r2SCAN+rVV10//rev-vdW-DF2 run on reaction Mo(C6H6)2(g) + 3 (CH3)2NNH2(g) → Mo(s) + 3 CH3NCH2(g) + 9/2 C2H4(g) + 3 HCN(g) (remark: this method missed its lab check, putting depositions too far uphill) finished: electronic energy change of the reaction, ΔE = 5.73 eV, Gibbs free energy of reaction at 200 °C and 1 bar partial pressure of each gas = -0.55 eV, Gibbs free energy of reaction at 300 °C and 1 bar partial pressure of each gas = -1.71 eV, Gibbs free energy of reaction at 400 °C and 1 bar partial pressure of each gas = -2.86 eV
rev-vdW-DF2 run on reaction Ir(MeCp)(chd)(g) + 63/2 N2O(g) → Ir(s) + 12 CO2(g) + 63/2 N2(g) + 15/2 H2O(g), chd: 1,3-cyclohexadiene (remark: this method missed its lab check, putting depositions too far uphill) finished: electronic energy change of the reaction, ΔE = -74.89 eV, Gibbs free energy of reaction at 200 °C and 1 bar partial pressure of each gas = -89.63 eV, Gibbs free energy of reaction at 300 °C and 1 bar partial pressure of each gas = -92.41 eV, Gibbs free energy of reaction at 400 °C and 1 bar partial pressure of each gas = -95.25 eV
optB88-vdW//rev-vdW-DF2 run on the reaction RhCp(CO)2(g) + 17/6 H2(g) → Rh(s) + 2/3 CpH(g) + 2 CO(g) + 5/3 CH4(g) (remark: this method missed its lab check, putting depositions too far uphill) finished: electronic energy change of the reaction, ΔE = -0.73 eV, Gibbs free energy of reaction at 200 °C and 1 bar partial pressure of each gas = -0.94 eV, Gibbs free energy of reaction at 300 °C and 1 bar partial pressure of each gas = -1.05 eV, Gibbs free energy of reaction at 400 °C and 1 bar partial pressure of each gas = -1.15 eV
r2SCAN+rVV10//rev-vdW-DF2 run on reaction RuF5(gas) + 5/2 CH3CH(CH3)OH(gas) ⟶ Ru(solid) + 5/2 CH3C(CH3)O(gas) + 5 HF(gas) (remark: this method missed its lab check, putting depositions too far uphill) finished: electronic energy change of the reaction, ΔE = -1.91 eV, Gibbs free energy of reaction at 200 °C and 1 bar partial pressure of each gas = -4.93 eV, Gibbs free energy of reaction at 300 °C and 1 bar partial pressure of each gas = -5.50 eV, Gibbs free energy of reaction at 400 °C and 1 bar partial pressure of each gas = -6.07 eV
RPBE//rev-vdW-DF2 run on the reaction 2 RuCp2(g) + 9 SiH2Cl2(g) → Ru2Si3(s) + 4 CpH(g) + 6 SiHCl3(g) + 4 H2(g) (remark: this method missed its lab check, putting depositions too far uphill) finished: electronic energy change of the reaction, ΔE = -3.00 eV, Gibbs free energy of reaction at 200 °C and 1 bar partial pressure of each gas = -4.58 eV, Gibbs free energy of reaction at 300 °C and 1 bar partial pressure of each gas = -4.91 eV, Gibbs free energy of reaction at 400 °C and 1 bar partial pressure of each gas = -5.24 eV
rev-vdW-DF2 run on 1:3 reaction of gaseous MoI4 and SiH3N(CH3)2 yielding one formula unit of solid MoSi2 plus SiI4(g), 3 HN(CH3)2(g) and 3 H2(g) (remark: this method missed its lab check, putting depositions too far uphill) finished: electronic energy change of the reaction, ΔE = -2.72 eV, Gibbs free energy of reaction at 200 °C and 1 bar partial pressure of each gas = -3.96 eV, Gibbs free energy of reaction at 300 °C and 1 bar partial pressure of each gas = -4.23 eV, Gibbs free energy of reaction at 400 °C and 1 bar partial pressure of each gas = -4.50 eV
r2SCAN+rVV10//rev-vdW-DF2 run on the reaction 8/7 MoSi2(s) + MoBr4(g) → 3/7 Mo5Si3(s) + SiBr4(g) (remark: this method missed its lab check, putting depositions too far uphill) finished: electronic energy change of the reaction, ΔE = -1.45 eV, Gibbs free energy of reaction at 200 °C and 1 bar partial pressure of each gas = -1.31 eV, Gibbs free energy of reaction at 300 °C and 1 bar partial pressure of each gas = -1.28 eV, Gibbs free energy of reaction at 400 °C and 1 bar partial pressure of each gas = -1.25 eV